* ordered SrRu2Si0.5Ge1.5 in Amm2: HISS theoretical band gap 0.0 eV
* SC16 GaAs in Pa-3, +1.5% biaxial strain in the (111) plane: HSE06 theoretical band gap 0.0 eV [measured: GaAs (phase not stated): band gap 1.42 eV (approximate, undoped)]
* CsRbV2P4 in F-43m: PBEsol theoretical band gap 0.0 eV
* HfTa2V3C6 in P4/mmm: HSE06 theoretical band gap 0.0 eV
* LaPtIn3 in I4mm, +2% biaxial strain in the (001) plane: HISS theoretical band gap 0.0 eV
* SiGe4C in P3m1, at 6 GPa: HISS theoretical band gap 0.0 eV
* ordered MoS1.75Te0.25 in R3m: GFN1-xTB (tight binding) theoretical band gap 0.0 eV
* Mn2C in Pnnm: HISS (remark: doubtful) theoretical band gap 0.0 eV
* AgGaTe2 in I-42d, -0.75% uniaxial strain along [110]: HSE06 theoretical band gap 1.2 eV [measured: unstrained AgGaTe2 (chalcopyrite, I-42d): band gap 1.32 eV (direct)]
* Ga2AlAs3 in I-4m2, +2% biaxial strain in the (001) plane: LDA theoretical band gap 0.5 eV
* B3N2Sb in P-4m2: HSE06 theoretical band gap 0.0 eV
* MoSe2 in Pnnm: PBEsol theoretical band gap 0.0 eV [measured: MoSe2 (P63/mmc): band gap 1.06 eV (single crystal, indirect, photocurrent spectroscopy)]